- ZnIn4P4S in R3m: PBEsol calculated band gap 0.50 eV